First-principles data

DFT-PBEsol predicts that AgAuCa2 [Fm-3m, No. 225] has a formation energy of -0.52 eV per atom. DFT-HSE06 predicts that baddeleyite titanium dioxide has a calculated band gap of 3.84 eV. Measurements on TiO2 (TiO2(B)) find a band gap of 3.0 eV (n-type). DFT-HSE06 predicts that ZnRh2Ti [Fm-3m, No. 225] has a density of states within about 0.2 eV of the Fermi level of 0.092 states/eV per atom. rSCAN predicts that ZnPd3 [P-6m2, No. 187] has a formation energy of -0.27 eV per atom. DFT-r2SCAN predicts that NiCu5 [P4/mmm, No. 123] has a density of states within about 0.2 eV of the Fermi level of 0.441 states/eV per atom. HSE06+D3 gives ordered Ga0.5Al0.5Se0.5S0.5 [P3m1, No. 156] a volume of 23.6 Å³ per atom. TASK predicts that Al3Au4 [I4/mmm, No. 139] has a density of states within about 0.2 eV of the Fermi level of 0.126 states/eV per atom. DFT-r2SCAN predicts that ordered AlAs0.6Sb0.4 [Imm2, No. 44] has a calculated band gap of 1.06 eV. r2SCAN+SOC predicts that Sn2ZnY [P4/nmm, No. 129] has a density of states within about 0.2 eV of the Fermi level of 0.369 states/eV per atom. B3PW91 gives ZnKRbO2 [I4mm, No. 107] a calculated band gap of 3.82 eV. MACE-MPA-0 (machine-learned potential) gives Mg3HgS2SeTe [Cm] a volume of 28.0 Å³ per atom. DFT (LDA) predicts that CrV2Nb3 [Cmmm, No. 65] has a density of states within about 0.4 eV of the Fermi level of 1.402 states/eV per atom. DFT-PBEsol predicts that ordered CsMgAs0.5Sb0.5 [P4mm, No. 99] (remark: without LO-TO splitting) has a highest zone-center phonon frequency of 267 cm⁻¹. AM05 gives CuRuMgSi [F-43m, No. 216] a formation energy of -0.17 eV per atom. DD-r2SCANH predicts that CdSrSbH [P3m1, No. 156] (lattice parameters set to SrZnSbH values) has a calculated smallest direct gap of 2.637 eV. DFT-PBEsol predicts that InPt2Mg [I4/mmm, No. 139] has a density of states within about 0.2 eV of the Fermi level of 0.234 states/eV per atom and a mean Fermi velocity of 10.42 10⁵ m/s.